Computed values

formula & space group & system & theory & remark & isotropic ⁷³Ge hyperfine coupling a [MHz] & axial ⁷³Ge hyperfine coupling b (A∥ = a + 2b) [MHz] \\
\hline
zinc-blende SiGe & F$\bar{4}$3m & hydrogen interstitial defect adjacent to a silicon monovacancy, an ordered alloy, charge 0, spin 1/2, about Cs symmetry, nucleus: Ge with 4 Si at 2.40 to 2.41 Å, 3.96 Å from the atom with the most spin, mean of 2 alike & HSE & the isotropic part lacks core polarization & -11.3 & -2.30 \\
diamond-cubic Ge & Fd-3m & vacancy of Ge, at the measured lattice, charge -3, spin 1/2, about C1 symmetry, nucleus: Ge with 3 Ge at 2.49 to 2.54 Å, 3.19 Å from the atom with the most spin & PBEsol on HSE06 geometries & probably depends on the cell's size; sensitive to the k-mesh; the isotropic part lacks core polarization & -92.6 & -2.98 \\